* MgCdS$_2$ (No. 59), (010) face, film thickness 10.6 Å: r²SCAN IP 5.61 eV
* LaCu$_2$Bi$_2$S$_2$O$_4$ (No. 12), chlorine atom occupying a sulfur lattice site, 1 in every 8 substituted: rVV10 (remark: doubtful: it relaxed to a cell whose proportions differ from the given one's by over 8%) mean density of states in a window of roughly ±0.4 eV centred on E$_F$ 0.298 states/eV per atom
* In$_4$NP$_3$ (No. 25), neutral phosphorus on the nitrogen site, 32-atom host supercell, chemical potentials taken from the elemental phases: PET-OMat-S (machine-learned potential) energy of formation -0.95 eV
* Sc$_3$In$_3$Al$_2$N$_8$ (No. 156), neutral scandium on the aluminum site (site 1 of 2), cell size N$_{atoms}$ = 32: evGW0@r2SCAN calculated maximum gap around the Fermi energy 2.837 eV, calculated E$_{LUMO}$ − E$_{HOMO}$ 2.837 eV
* Ti$_4$N$_3$ (No. 139): r²SCAN formation energy -1.74 eV atom⁻¹
* Hf3AlN (Cmcm): r²SCAN B$_0$ 163 GPa; vs experiment: Hf3AlN (phase not stated): bulk modulus 149 GPa (ceramic)
* Cs$_2$Ni$_3$S$_4$ (No. 69): GAM calculated minimum direct band gap 0.930 eV
* TaTi$_2$Sn$_2$Se$_{10}$ (No. 12): r2SCAN+D3(BJ) lattice constant a 6.337 angstrom, b-axis length 18.72 angstrom, lattice parameter c 6.087 angstrom, calculated density 5.997 g cm⁻³, average nearest-neighbor distance 2.592 angstrom, β (conventional cell) 90.07 °
* Nb$_6$AlSi$_2$C$_3$ (No. 63): r2SCAN+rVV10 calculated VBM–CBM gap 0.00 eV
* Ti$_3$MoAl$_2$ (No. 164), (11$\bar{2}$0) face, film thickness 8.9 Å: HSE06 mean density of states in a window of roughly ±0.2 eV centred on E$_F$ 0.477 states/eV per atom
* CdZn$_2$Te$_3$ (No. 44), (010) face, film thickness 19.7 Å: r²SCAN IP 5.44 eV
* RuIr4 (R-3m), (10-11) surface, 4.7 Å film: LDA E$_{vac}$ − E$_F$ 5.47 eV
* Ca$_2$Zn$_3$In (No. 8): optPBE-vdW (remark: doubtful: it includes the strain energy of another functional's geometry) formation energy -0.37 eV atom⁻¹
* Ca4Mg4SiGe3 (I4mm): HSE06 calculated VBM–CBM gap 0.49 eV
* RbO$_4$Br (No. 62): N12-SX calculated VBM–CBM gap 5.91 eV
* Cu$_4$NiAgAl$_6$ (No. 139): revTPSS (remark: doubtful: it includes the strain energy of another functional's geometry) formation energy -0.19 eV atom⁻¹